Sr2Ir3ZnGa4 in P-4m2 by r2SCAN meta-GGA => electrons per atom (filled shells, Ga 4p) 2.4, band centre from the Fermi level (filled shells, Ga 4p) -3.20 eV